a-In-Ga-O (cation ratio In:Ga = 1:5), Ga atom (neighbours O at 1.87, 1.91, 2.00 and 2.09 Å; H at 1.59 Å; nearest metal Ga at 3.01 Å; 1.59 Å from the defect) at an O vacancy holding two H (charge 0; as two H on metals; the missing O was bonded to 1 In and 3 Ga; nearest metals Ga at 2.1 Å, Ga at 2.1 Å, In at 2.3 Å, Ga at 2.8 Å and In at 3.5 Å) by r²SCAN (remark: such values missed their lab check; a learned potential made the glass) -> ⁷¹Ga quadrupolar coupling constant C_Q -26.2 MHz, η_Q 0.11